LDA run on monolayer SnS₂ on monolayer GaSe in antiparallel AbbA CbA stacking, sites lettered from the bottom, anions in capitals, strained to a common lattice (remark: not checked against measurements) finished: E_rel (reference stacking: AbbA BaC) = -2.85 meV per unit cell, van der Waals gap (distance between facing atomic planes) = 2.888 Å, electrostatic potential difference (vacuum above minus vacuum below) = -138.3 mV, interlayer shear phonon frequency with the layers treated as rigid = 19.4 cm⁻¹, interlayer breathing mode frequency in the rigid-layer approximation = 28.7 cm⁻¹